## Ti<sub>2</sub>Al in P-62m, neutral titanium-on-aluminum antisite (Ti<sub>Al</sub>), 36-atom cell, Al-rich
DFT-HSE06 results
remark: doubtful: it includes the strain energy of another functional's geometry
formation energy: 1.0 eV

## TiNbAlC in P-3m1, neutral vacancy on the niobium sublattice (V<sub>Nb</sub>), 32-atom cell, from the pure elements
PET-OMAD-S (machine-learned potential) results
formation energy: 4.1 eV

## Zr<sub>5</sub>Pb<sub>3</sub> in P6<sub>3</sub>/mcm, neutral interstitial hydrogen (H<sub>i</sub>), 32-atom cell, Pb-rich
r²SCAN+SOC results
remark: doubtful: it includes the strain energy of another functional's geometry
formation energy: -0.3 eV

## Fe<sub>4</sub>CoAl in P4/mmm, neutral vacancy on the iron sublattice (V<sub>Fe</sub>) (14-fold site), 24-atom cell, from the pure elements
DFT-r2SCAN results
formation energy: 1.2 eV

## ZrGaAl in Pnma, neutral zirconium self-interstitial (Zr<sub>i</sub>), 24-atom cell, from the pure elements
SevenNet-l3i5 (machine-learned potential) results
formation energy: 4.2 eV

## TaW<sub>3</sub>S<sub>3</sub>Se<sub>5</sub> in Cm, neutral tantalum self-interstitial (Ta<sub>i</sub>), 24-atom cell, from the pure elements
BEEF-vdW results
remark: doubtful: it includes the strain energy of another functional's geometry
formation energy: 2.1 eV

## LiBa<sub>3</sub>Nb<sub>2</sub>O<sub>9</sub> in P-3m1, neutral lithium-on-niobium antisite (Li<sub>Nb</sub>), 30-atom cell, from the pure elements
OFR2 results
remark: doubtful: it includes the strain energy of another functional's geometry
formation energy: 12.3 eV

## Ba4PtPdBr2 in P2/m, neutral Pt vacancy, 32-atom cell, from the pure elements
DFT (LDA) results
remark: doubtful: it includes the strain energy of another functional's geometry
formation energy: 1.8 eV

## PbSn2S3 in P-1, neutral Sn vacancy (site 1 of 2), 36-atom cell, from the pure elements
PET-MAD-S 1.6 (machine-learned potential) results
formation energy: 1.9 eV

## Sc<sub>5</sub>In<sub>3</sub>N<sub>8</sub> in Fmm2, neutral vacancy on the nitrogen sublattice (V<sub>N</sub>) (site 2 of 4), 32-atom cell, from the pure elements
PET-OMat-S (machine-learned potential) results
formation energy: 2.5 eV

## La<sub>4</sub>As<sub>2</sub>SbBi in P2/m, neutral vacancy on the lanthanum sublattice (V<sub>La</sub>) (next to 3 As, 1 Bi and 2 Sb), 32-atom cell, from the pure elements
MACE-MPA-0 (machine-learned potential) results
formation energy: 4.9 eV

## ZrTi4VN6 in P1, neutral V-on-Ti antisite (site 2 of 4), 36-atom cell, from the pure elements
mBEEF results
remark: doubtful: it includes the strain energy of another functional's geometry
formation energy: 1.5 eV

## BaMg2As2O8 in R-3, neutral Xe interstitial, 52-atom cell, from the pure elements
DFT-HSE06 results
remark: doubtful: it includes the strain energy of another functional's geometry
formation energy: 6.2 eV

## Ge<sub>2</sub>Sb<sub>4</sub>STe<sub>7</sub> in Cm, neutral vacancy on the antimony sublattice (V<sub>Sb</sub>) (site 2 of 4), 42-atom cell, from the pure elements
DFT-HSE06 results
remark: doubtful: it includes the strain energy of another functional's geometry
formation energy: 1.4 eV

## SrZnBiSb in C2/m, neutral Sr vacancy, 32-atom cell, from the pure elements
SevenNet-0 (machine-learned potential) results
formation energy: 2.4 eV

## Rh<sub>3</sub>Cu in C2/m, neutral vacancy on the rhodium sublattice (V<sub>Rh</sub>) (site 2 of 3), 32-atom cell, Cu-rich
DFT-HSE06 results
remark: doubtful: it includes the strain energy of another functional's geometry
formation energy: 1.6 eV